Calculated properties

When La5Si3N9 (Cmce) is calculated with r2SCAN, the electron occupation of the 5d subshell per lanthanum atom is 1.3, the centre of gravity of the occupied La 5d states with respect to the top of the valence band is -2.35 eV, the electron occupation of the 4f subshell per lanthanum atom is 0.2, the centre of gravity of the occupied La 4f states with respect to the top of the valence band is -1.45 eV, the electron occupation of the 3p subshell per silicon atom is 1.0 and the centre of gravity of the occupied Si 3p states with respect to the top of the valence band is -4.33 eV.

We ran r2SCAN on Hf2Mn3Si (P63/mmc) and found that its Fermi-level density of states g(EF) in the presence of SOC is 0.66 per eV per atom and its E_coh with spin-orbit coupling is 4.81 eV per atom.

We ran r2SCAN on Ti3CAsN (P-3m1, #164) and found that its distance between the nearest titanium and nitrogen atoms is 2.09 angstrom, its distance between the nearest titanium and carbon atoms is 2.12 angstrom and its distance between the nearest titanium and arsenic atoms is 2.59 angstrom.

We ran r2SCAN on SrAu10In2 (Fmmm) and found that its mean net atomic charge of Sr from Bader analysis is 1.50 e, its mean net atomic charge of Au from Bader analysis is -0.30 e and its mean net atomic charge of In from Bader analysis is 0.76 e.